DFT results

When Ti2GeMoP6O24 [No. 146] is calculated with r2SCAN+U+rVV10, the cell volume per atom is 12.8 Å³/atom.